DFT results

We ran HSE06 on rhodonite (MnSiO₃) and found that its calculated band gap Eg is 4.3 eV.